Simulation summary

* a single In adatom at a B step (with a triangular microfacet) of Pd(111): RPBE (remark: the same calculation in r2SCAN+rVV10 missed its lab check on barriers; the slab's magnetism may be an artefact) upper-terrace surface diffusion activation energy, hop mechanism 0.080 eV, E$_a$ for hopping along the step foot 0.284 eV, descent saddle-point energy for the hop mechanism, relative to the upper-edge adsorption site 0.307 eV, ΔE$_{ES}$ for the hopping mechanism, E$_{TS}$(descent) − E$_{TS}$(terrace) 0.270 eV, E$_{ex}$ for descent of the step (from the upper edge) 0.333 eV, ESB for descent by exchange (descent transition state relative to terrace transition state) 0.295 eV